DFT results

Task: estimate the r2SCAN+U result for the barium cobalt indium oxide Ba2CoInO5 (space group P21).
Answer: electric field gradient V_zz at Co 13.1 ×10²¹ V/m², quadrupole asymmetry parameter for cobalt 0.73, Co NQCC (absolute value) 133 MHz, highest-frequency Co NQR line 27.0 MHz, electric field gradient V_zz at In 7.58 ×10²¹ V/m² and quadrupole asymmetry parameter for indium 0.24

Task: estimate the r2SCAN+rVV10 result for GdBiO2I2 (space group P4mm).
Answer: electric field gradient V_zz at Gd 14.5 ×10²¹ V/m², quadrupole asymmetry parameter for gadolinium 0.00, Gd NQCC (absolute value) 446 MHz, highest-frequency Gd NQR line 223 MHz, electric field gradient V_zz at Bi -8.43 ×10²¹ V/m² and quadrupole asymmetry parameter for bismuth 0.00